We ran r2SCAN+rVV10 on triclinic C20H18CdN2O10 [No. 2] and found that its shear modulus is 7.3 GPa, its Young's modulus is 19.6 GPa, its Poisson ratio is 0.35, its density is 1.88 g/cm³, its hydrostatic bulk modulus is 17.0 GPa and its universal anisotropy index is 6.5.

We ran r²SCAN on LaHfCu [P4/nmm] and found that its colour CIELAB (L*) is 81, its colour CIELAB (a*) is 3, its colour CIELAB (b*) is 2 and its colour CIELAB (C*) is 3.